Relaxed structures from a DFT study of these cases:
- a Si dangling bond (backed by three C) with added S near the interface of nitrided SiO2 on the polar faces of 4H-SiC
- a Si dangling bond (backed by three C) near the interface of nitrided SiO2 on the polar faces of 4H-SiC

They can include metastable forms and reference structures, such as a clean host or a free molecule. Learned potentials proposed many of the starting structures, and made any amorphous part.

A periodic cell (C83H2N13O62SSi122, net moment 1 μB), relaxed in HSE06:
283
Lattice="11.0972 0 0 -0.4268 11.089 0 -0.4669 -0.38 26.8402" pbc="T T T"
C 7.991 0.703 0.564
C 2.034 2.061 0.731
C 3.291 7.292 0.705
C 0.208 7.945 0.693
C 10.134 2.939 0.821
C 6.339 6.518 0.765
N 5.009 1.378 0.949
C 1.218 5.06 0.886
N 8.375 8.788 0.91
N 5.407 9.568 0.892
N 10.546 10.971 0.92
N 7.098 3.609 0.994
N 4.196 4.285 0.997
N 9.25 5.824 1.029
N 2.452 10.25 0.964
Si 9.733 1.134 1.329
Si 5.028 7.856 1.304
Si 1.994 8.551 1.348
Si 10.048 9.288 1.313
Si 7.105 10.009 1.276
Si 1.58 0.324 1.378
Si 6.684 1.904 1.371
Si 3.763 2.59 1.384
Si 0.769 3.332 1.444
Si 2.949 5.518 1.444
Si 8.048 7.077 1.421
Si 4.141 10.759 1.385
Si 8.778 4.137 1.451
Si 5.845 4.779 1.455
Si -0.159 6.25 1.484
C 9.685 1.135 3.229
C 4.993 7.776 3.215
C 1.992 8.498 3.242
C 10.127 9.24 3.223
C 7.13 10.031 3.2
C 1.579 0.38 3.264
C 6.711 1.858 3.259
C 3.714 2.593 3.276
C 0.748 3.335 3.308
C 8.832 4.089 3.315
C 5.857 4.831 3.318
C 2.883 5.567 3.31
C -0.119 6.29 3.333
C 7.978 7.059 3.293
C 4.142 10.735 3.267
Si 6.277 0.142 3.891
Si 3.287 0.872 3.904
Si 0.301 1.606 3.896
Si 8.408 2.354 3.901
Si 5.427 3.092 3.91
Si 2.455 3.832 3.925
Si 10.548 4.563 3.934
Si 7.557 5.331 3.933
Si 4.584 6.066 3.917
Si 1.591 6.789 3.919
Si 9.689 7.54 3.916
Si 6.699 8.3 3.872
Si 3.709 9.008 3.876
Si 0.722 9.74 3.884
Si 8.839 10.488 3.856
C 6.274 0.141 5.789
C 3.288 0.876 5.795
C 0.299 1.61 5.785
C 8.411 2.353 5.791
C 5.431 3.097 5.796
C 2.447 3.838 5.805
C 10.548 4.572 5.81
C 7.556 5.328 5.81
C 4.579 6.067 5.801
C 1.586 6.794 5.806
C 9.686 7.54 5.799
C 6.693 8.286 5.777
C 3.709 9.007 5.78
C 0.725 9.739 5.779
C 8.835 10.482 5.76
Si 1.58 0.373 6.401
Si 9.689 1.112 6.395
Si 6.705 1.863 6.419
Si 3.726 2.604 6.415
Si 0.735 3.338 6.412
Si 8.832 4.087 6.409
Si 5.85 4.827 6.425
Si 2.875 5.566 6.419
Si -0.13 6.308 6.413
Si 7.977 7.053 6.421
Si 4.993 7.788 6.42
Si 2.006 8.517 6.425
Si 10.116 9.261 6.413
Si 7.127 10.002 6.408
Si 4.139 10.732 6.415
C 1.581 0.369 8.28
C 9.688 1.108 8.272
C 6.703 1.868 8.305
C 3.73 2.609 8.291
C 0.734 3.342 8.291
C 8.824 4.094 8.279
C 5.844 4.827 8.311
C 2.875 5.567 8.296
C -0.137 6.314 8.288
C 7.978 7.05 8.312
C 4.989 7.783 8.31
C 2.002 8.516 8.321
C 10.116 9.265 8.305
C 7.124 10 8.3
C 4.136 10.732 8.31
Si -0.12 -0.101 8.933
Si 7.984 0.637 8.927
Si 4.994 1.372 8.937
Si 2.032 2.083 8.885
Si 10.09 2.843 8.861
Si 7.127 3.599 8.934
Si 4.141 4.332 8.948
Si 1.16 5.102 8.888
Si 9.265 5.81 8.931
Si 6.268 6.552 8.942
Si 8.409 8.777 8.936
Si 5.416 9.501 8.941
Si 3.284 7.285 8.953
Si 0.288 8.027 8.95
Si 2.426 10.241 8.953
C 2.041 2.073 10.744
C 10.081 2.842 10.707
C 1.16 5.116 10.748
C -0.114 -0.092 10.837
C 7.984 0.645 10.819
C 4.988 1.373 10.829
C 7.133 3.607 10.825
C 9.267 5.807 10.831
C 6.269 6.552 10.837
C 8.409 8.785 10.827
C 5.408 9.492 10.839
C 4.142 4.336 10.855
C 3.272 7.277 10.858
C 0.272 8.023 10.857
C 2.418 10.235 10.861
Si 0.728 3.341 11.137
Si 9.704 1.153 11.428
Si 6.695 1.883 11.433
Si 8.861 4.069 11.432
Si 7.985 7.054 11.43
Si 7.116 10.013 11.436
Si 1.584 0.401 11.499
Si 3.699 2.607 11.458
Si 5.86 4.83 11.478
Si 2.839 5.547 11.487
Si -0.127 6.283 11.488
Si 4.977 7.759 11.48
Si 1.977 8.502 11.481
Si 10.111 9.285 11.473
Si 4.135 10.734 11.455
C 0.728 3.337 12.86
C 9.722 1.181 13.324
C 6.678 1.895 13.3
C 8.898 4.055 13.344
C 7.989 7.065 13.298
C 7.107 10.026 13.313
C 4.13 10.721 13.344
C 3.681 2.62 13.364
C 5.9 4.84 13.395
C 2.817 5.509 13.421
C -0.138 6.259 13.444
C 4.95 7.729 13.402
C 1.956 8.492 13.365
C 10.1 9.316 13.384
C 1.583 0.422 13.486
Si 6.249 0.173 13.935
Si 0.353 1.847 13.882
Si 8.401 2.365 13.92
Si 2.203 3.742 13.877
Si -0.38 4.386 13.891
Si 7.661 5.333 13.925
Si 6.686 8.284 13.924
Si 3.67 8.996 13.918
Si 8.796 10.568 13.931
Si 3.327 0.897 13.999
Si 5.414 3.135 13.986
Si 9.664 7.587 13.96
Si 4.543 5.964 14.058
Si 1.561 6.739 14.078
Si 0.705 9.749 14.062
C 0.728 3.301 15.172
O 7.996 5.409 15.531
O 3.462 8.959 15.54
O 3.63 0.978 15.621
O 8.387 2.198 15.559
O 8.551 10.76 15.563
N 6.292 0.448 15.668
N 5.36 3.113 15.745
O 4.511 5.66 15.694
N 9.47 7.772 15.682
N 0.713 9.425 15.806
N 1.635 6.806 15.856
S 6.51 8.31 16.01
Si 7.911 0.763 16.182
Si 5.046 1.478 16.281
H 0.711 3.272 16.259
Si 2.114 8.45 16.282
Si 8.998 6.287 16.44
Si 5.001 4.495 16.734
O 10.393 5.44 16.667
Si -0.632 8.773 16.699
Si 0.623 6.259 17.171
O 6.124 5.16 17.706
O 0.026 7.679 17.712
O 7.899 0.847 17.764
O 3.921 3.928 17.847
O 8.291 6.659 17.816
O 2.568 8.457 17.808
O 9.771 9.687 17.835
O 4.899 1.517 17.898
O 1.162 5.659 18.602
Si 6.904 6.289 18.551
O 0.296 0.641 18.824
Si 3.999 2.581 18.757
O 6.005 7.612 18.79
O 2.518 1.982 18.97
Si 10.021 10.47 19.223
Si 7.623 0.36 19.269
O 6.049 10.299 19.335
Si 2.467 8.853 19.355
O 2.086 10.421 19.412
Si 1.727 0.737 19.58
O 9.011 -0.248 19.781
Si 5.545 8.806 19.776
O 7.446 5.724 19.958
Si 0.687 6.368 20.025
O 3.95 8.746 19.968
O 7.414 1.705 20.137
O 10.152 6.179 20.135
O 1.425 7.833 20.076
O 4.626 2.772 20.225
O -0.374 9.821 20.571
Si 8.822 5.471 20.768
O 8.955 3.845 20.883
O 1.405 0.879 21.174
O 6.179 8.448 21.206
Si 7.923 2.676 21.34
O 1.207 5.665 21.394
Si 5.136 2.596 21.745
Si 0.211 10.686 21.838
O 6.555 3.363 21.891
O 5.448 1.061 22.18
O 8.58 6.096 22.23
O 7.63 10.383 22.172
O 8.636 1.805 22.506
Si 6.618 9.194 22.547
O 10.532 0.046 22.793
O 4.002 3.109 22.759
O 1.272 9.929 22.802
Si 8.974 0.308 23.016
Si 1.303 5.774 22.998
O 5.358 9.823 23.325
O 1.851 4.362 23.526
Si 7.743 6.581 23.501
O 2.345 6.915 23.46
O 7.357 8.133 23.465
Si 5.298 0.245 23.569
O 6.408 5.686 23.69
O -0.082 6.105 23.753
O 3.737 0.216 23.892
Si 3.196 3.656 24.035
Si 2.043 10.362 24.166
O 8.61 0.004 24.58
O 4.589 7.31 24.68
O 6.143 0.895 24.808
O 4.201 4.677 24.781
Si 5.296 5.859 24.837
O 8.652 6.511 24.815
Si 2.996 7.522 24.797
O 2.566 9.053 24.929
O 1.521 0.136 25.138
O 2.651 2.539 25.072
Si 10.141 6.041 25.111
O -0.042 2.159 25.232
O 8.29 2.361 25.367
Si 7.608 0.869 25.53
O 9.999 4.464 25.493
Si 1.436 1.655 25.694
Si 9.748 2.907 25.845
O 2.551 6.717 26.141
O -0.29 7.138 26.141
O 6.106 5.875 26.227
H 0.792 4.684 26.638

A periodic cell (C83H2N13O62SSi122, charge -1), relaxed in HSE06:
283
Lattice="11.0972 0 0 -0.4268 11.089 0 -0.4669 -0.38 26.8402" pbc="T T T"
C 7.991 0.704 0.563
C 2.034 2.062 0.729
C 3.289 7.292 0.703
C 0.205 7.944 0.689
C 10.134 2.939 0.819
C 6.338 6.518 0.763
N 5.008 1.378 0.947
C 1.217 5.06 0.883
N 8.374 8.788 0.907
N 5.407 9.568 0.889
N 10.546 10.971 0.917
N 7.096 3.609 0.991
N 4.195 4.285 0.994
N 9.248 5.824 1.026
N 2.451 10.25 0.961
Si 9.732 1.134 1.329
Si 5.027 7.855 1.303
Si 1.992 8.55 1.347
Si 10.047 9.288 1.313
Si 7.104 10.009 1.276
Si 1.579 0.325 1.378
Si 6.683 1.904 1.372
Si 3.762 2.59 1.385
Si 0.769 3.333 1.444
Si 2.947 5.518 1.444
Si 8.047 7.077 1.42
Si 4.14 10.759 1.385
Si 8.777 4.136 1.451
Si 5.843 4.779 1.455
Si -0.16 6.25 1.482
C 9.684 1.135 3.226
C 4.992 7.775 3.211
C 1.991 8.498 3.239
C 10.125 9.239 3.22
C 7.128 10.031 3.198
C 1.578 0.38 3.261
C 6.71 1.858 3.256
C 3.713 2.593 3.273
C 0.747 3.335 3.306
C 8.831 4.089 3.313
C 5.856 4.83 3.315
C 2.882 5.566 3.307
C -0.121 6.289 3.329
C 7.977 7.058 3.29
C 4.141 10.735 3.265
Si 6.276 0.142 3.893
Si 3.286 0.871 3.905
Si 0.3 1.606 3.897
Si 8.407 2.354 3.903
Si 5.426 3.091 3.912
Si 2.454 3.831 3.925
Si 10.547 4.562 3.934
Si 7.556 5.33 3.934
Si 4.583 6.065 3.918
Si 1.59 6.788 3.92
Si 9.688 7.54 3.917
Si 6.697 8.3 3.873
Si 3.708 9.007 3.877
Si 0.721 9.74 3.884
Si 8.838 10.488 3.858
C 6.274 0.14 5.786
C 3.288 0.875 5.792
C 0.298 1.609 5.782
C 8.41 2.352 5.789
C 5.43 3.096 5.793
C 2.446 3.836 5.801
C 10.547 4.571 5.807
C 7.555 5.327 5.808
C 4.578 6.066 5.798
C 1.585 6.793 5.802
C 9.685 7.539 5.796
C 6.692 8.285 5.774
C 3.708 9.006 5.777
C 0.724 9.738 5.775
C 8.834 10.481 5.757
Si 1.579 0.372 6.404
Si 9.687 1.111 6.399
Si 6.704 1.862 6.423
Si 3.726 2.603 6.418
Si 0.734 3.337 6.413
Si 8.83 4.087 6.412
Si 5.849 4.826 6.428
Si 2.874 5.565 6.42
Si -0.131 6.307 6.415
Si 7.976 7.053 6.425
Si 4.992 7.787 6.424
Si 2.004 8.516 6.427
Si 10.114 9.26 6.417
Si 7.126 10.001 6.412
Si 4.138 10.731 6.419
C 1.58 0.367 8.277
C 9.686 1.106 8.27
C 6.702 1.867 8.304
C 3.73 2.607 8.289
C 0.733 3.34 8.287
C 8.822 4.093 8.277
C 5.844 4.825 8.309
C 2.874 5.565 8.29
C -0.138 6.313 8.284
C 7.977 7.049 8.309
C 4.988 7.781 8.307
C 2 8.516 8.315
C 10.114 9.264 8.303
C 7.123 9.998 8.298
C 4.135 10.731 8.307
Si -0.121 -0.103 8.938
Si 7.982 0.633 8.934
Si 4.994 1.37 8.941
Si 2.032 2.081 8.888
Si 10.088 2.841 8.864
Si 7.126 3.597 8.939
Si 1.159 5.1 8.889
Si 9.263 5.81 8.937
Si 6.269 6.551 8.949
Si 8.407 8.775 8.944
Si 5.416 9.499 8.948
Si 4.141 4.332 8.952
Si 3.281 7.283 8.954
Si 0.286 8.026 8.953
Si 2.426 10.239 8.957
C 2.042 2.07 10.742
C 10.08 2.84 10.705
C 1.159 5.112 10.741
C -0.114 -0.094 10.835
C 7.983 0.64 10.819
C 4.988 1.372 10.828
C 7.131 3.604 10.825
C 9.264 5.807 10.829
C 6.269 6.55 10.834
C 3.267 7.274 10.844
C 8.408 8.783 10.828
C 5.408 9.489 10.836
C 4.143 4.335 10.854
C 0.271 8.022 10.852
C 2.418 10.234 10.859
Si 0.727 3.339 11.137
Si 9.702 1.149 11.433
Si 6.696 1.879 11.441
Si 8.86 4.069 11.436
Si 1.585 0.398 11.504
Si 3.701 2.606 11.462
Si 5.861 4.832 11.487
Si 2.837 5.549 11.489
Si -0.128 6.28 11.488
Si 7.98 7.056 11.452
Si 4.972 7.755 11.489
Si 1.977 8.498 11.484
Si 10.108 9.282 11.479
Si 7.113 10.005 11.459
Si 4.138 10.73 11.461
C 0.729 3.333 12.857
C 9.722 1.177 13.321
C 6.677 1.892 13.303
C 8.897 4.053 13.341
C 7.986 7.069 13.306
C 7.106 10.017 13.322
C 4.134 10.719 13.342
C 3.682 2.619 13.364
C 5.901 4.842 13.398
C 2.816 5.509 13.415
C -0.133 6.255 13.43
C 4.944 7.723 13.373
C 1.956 8.492 13.36
C 10.102 9.313 13.381
C 1.587 0.421 13.485
Si 6.257 0.156 13.943
Si 0.351 1.844 13.88
Si 8.401 2.363 13.921
Si 2.205 3.745 13.873
Si -0.381 4.387 13.885
Si 7.665 5.346 13.93
Si 3.685 8.986 13.924
Si 8.79 10.557 13.935
Si 3.333 0.892 13.999
Si 5.418 3.137 13.989
Si 9.662 7.581 13.957
Si 6.658 8.275 14.046
Si 4.547 5.982 14.059
Si 1.561 6.742 14.072
Si 0.705 9.745 14.064
C 0.728 3.301 15.166
O 8.019 5.388 15.532
O 3.417 9.007 15.528
O 3.637 0.984 15.62
O 8.389 2.197 15.559
O 8.591 10.782 15.566
N 6.303 0.456 15.671
N 5.365 3.112 15.748
O 4.462 5.627 15.683
N 9.558 7.736 15.671
N 0.708 9.445 15.812
N 1.631 6.817 15.851
S 6.455 8.311 16.035
Si 7.923 0.752 16.179
Si 5.058 1.477 16.278
H 0.709 3.276 16.254
Si 2.104 8.464 16.279
Si 9.002 6.297 16.431
Si 4.996 4.498 16.726
O 10.396 5.43 16.684
Si -0.628 8.765 16.695
Si 0.619 6.266 17.164
O 6.122 5.164 17.691
O 0.043 7.688 17.728
O 7.911 0.852 17.765
O 8.328 6.636 17.831
O 2.567 8.465 17.807
O 9.774 9.68 17.839
O 4.902 1.513 17.899
O 3.925 3.927 17.851
Si 6.912 6.302 18.517
O 1.169 5.664 18.599
O 0.297 0.64 18.827
Si 4.004 2.578 18.751
O 6.01 7.605 18.82
O 2.521 1.984 18.977
Si 10.021 10.465 19.216
Si 7.63 0.36 19.262
Si 2.472 8.855 19.348
O 6.053 10.306 19.353
O 2.087 10.423 19.424
Si 1.728 0.739 19.579
O 9.018 -0.24 19.789
Si 5.547 8.809 19.772
O 7.44 5.716 19.936
Si 0.689 6.376 20.011
O 3.951 8.756 19.971
O 7.418 1.705 20.139
O 10.155 6.186 20.139
O 1.434 7.837 20.086
O 4.627 2.767 20.226
O -0.375 9.821 20.573
Si 8.813 5.479 20.744
O 8.957 3.852 20.884
O 1.401 0.884 21.177
O 6.163 8.458 21.219
Si 7.928 2.68 21.333
O 1.209 5.667 21.386
Si 5.14 2.594 21.74
Si 0.209 10.688 21.832
O 6.559 3.359 21.895
O 5.448 1.059 22.184
O 8.569 6.104 22.213
O 7.628 10.389 22.178
O 8.643 1.812 22.505
Si 6.615 9.2 22.55
O 10.534 0.044 22.798
O 4.009 3.106 22.761
O 1.272 9.934 22.802
Si 8.976 0.314 23.013
Si 1.303 5.776 22.985
O 5.365 9.828 23.348
O 1.853 4.365 23.518
Si 7.741 6.584 23.487
O 2.344 6.914 23.459
O 7.358 8.138 23.469
Si 5.299 0.249 23.575
O 6.403 5.693 23.684
O -0.079 6.104 23.748
O 3.738 0.218 23.9
Si 3.196 3.658 24.029
Si 2.042 10.364 24.163
O 8.611 0.014 24.581
O 4.586 7.313 24.685
O 6.141 0.907 24.813
O 4.199 4.681 24.779
Si 5.295 5.862 24.834
O 8.65 6.504 24.802
Si 2.992 7.522 24.795
O 2.561 9.053 24.928
O 1.521 0.139 25.138
O 2.648 2.545 25.069
Si 10.139 6.041 25.103
O -0.043 2.16 25.231
O 8.288 2.369 25.368
Si 7.608 0.875 25.53
O 10.002 4.466 25.492
Si 1.436 1.658 25.693
Si 9.748 2.91 25.844
O 2.546 6.718 26.139
O -0.296 7.14 26.136
O 6.105 5.875 26.224
H 0.792 4.684 26.635
